DFT results

Q: What does DFT (r2SCAN) give for AlGa3 in #139?
A: The energy of formation is 0.1 eV per atom.

Task: estimate the r2SCAN+rVV10 result for Sr4GeS5 in #79.
Answer: field gradient Vzz (Sr) -1.24 ×10²¹ V/m², field gradient's asymmetry (Sr) 0.71, quadrupole coupling size (Sr) 9.15 MHz, highest NQR line (Sr) 1.46 MHz, field gradient Vzz (Ge) -15.0 ×10²¹ V/m² and field gradient's asymmetry (Ge) 0.00

Task: estimate the DFT (r2SCAN) result for SnNbTiB in #187.
Answer: nearest neighbours (Ti–B) 2.21 Å, nearest neighbours (Nb–B) 2.26 Å, nearest neighbours (Nb–Sn) 2.97 Å and nearest neighbours (Ti–Sn) 2.97 Å

Q: What does r2SCAN+rVV10 give for TaK2Cl4F2 in #12?
A: The electron density of states mass is 8.7 m_e, the effective density of conduction states at 300 K is 6.4e+20 per cm³, the distance to the next conduction band of its spin is 0.00 eV, the hole mass is 44 m_e, the hole density of states mass is 21 m_e and the effective density of valence states at 300 K is 2.4e+21 per cm³.

Q: What does DFT (r2SCAN) give for RuAcAsH in #129?
A: The reflectance (450 nm) is 45 %, the reflectance (550 nm) is 45 %, the reflectance (633 nm) is 42 % and the reflectance (650 nm) is 41 %.

Task: estimate the DFT (r2SCAN) result for SnCuMn2Ge in #51.
Answer: shear modulus 51.8 GPa, Young's modulus 129 GPa, Poisson ratio 0.25, density 7.54 g/cm³, hydrostatic bulk modulus 84.5 GPa and universal anisotropy index 0.47

Q: What does DFT (r2SCAN) give for Ir2CrTa in #123?
A: The nearest neighbours (Cr–Ir) is 2.73 Å and the nearest neighbours (Ta–Ir) is 2.73 Å.

Task: estimate the DFT (r2SCAN) result for Sn2Ga3RhScY2 in #38.
Answer: interband ε2 (0.5 eV) 19, interband ε2 (0.75 eV) 13, interband ε2 (1 eV) 18, interband ε2 (1.25 eV) 24, interband ε2 (1.5 eV) 30 and interband ε2 (2 eV) 21

Task: estimate the r2SCAN shifted to the HSE06 gap result for Bi2EuO4Br in #123.
Answer: calculated onset above band gap 0.97 eV, onset of direct absorption at 10 per μm 3.43 eV, direct absorption at 589 nm 0.00 per μm and efficiency of an ideal solar cell 0.5 μm thick by direct absorption 6.6 %

Task: estimate the DFT (r2SCAN) result for ThCr2Si2-type Rh2BaAs2 in #139 (remark: metallic, and in good metals electrons carry most of the heat).
Answer: electronic thermal conductivity by Wiedemann Franz at 300 K 19 W/(m K), bulk over shear modulus 1.99, longitudinal sound speed 4.24 km/s, transverse sound speed 2.33 km/s, mean sound speed 2.59 km/s, Debye temperature 278 K and minimum lattice thermal conductivity 0.64 W/(m K)

Task: estimate the hybrid DFT (HSE06) result for Na3Fe2Se4 in Pnma.
Answer: calculated band gap 2.3 eV

Q: What does DFT (r2SCAN) give for GaMnCrNb in #216?
A: The site moments (Nb) is -0.53 μB, the site moments (Cr) is 2.53 μB, the site moments (Mn) is 1.07 μB and the site moments (Ga) is -0.06 μB.

Q: What does r2SCAN+rVV10 give for antiperovskite Rb3AuO in Pm-3m?
A: The gap slope with pressure is -77.9 meV/GPa, the calculated gap slope with log volume is 1.57 eV, the calculated least direct gap slope with log volume is 1.39 eV and the hydrostatic bulk modulus is 20.1 GPa.

Task: estimate the DFT (r2SCAN) result for InIrRuY2 in #44 (remark: metallic, and in good metals electrons carry most of the heat).
Answer: electronic thermal conductivity by Wiedemann Franz at 300 K 17 W/(m K), bulk over shear modulus 3.11, longitudinal sound speed 4.26 km/s, transverse sound speed 2.02 km/s, mean sound speed 2.27 km/s, Debye temperature 243 K and minimum lattice thermal conductivity 0.60 W/(m K)

Q: What does DFT (r2SCAN) give for Au2Pd2Zr in #12?
A: The resistivity times mean free path along worst axis is 20.6 ×10⁻¹⁶ Ω m².

Task: estimate the r2SCAN+U result for LiCaCoF6 in C2/c.
Answer: energy of formation -3.1 eV per atom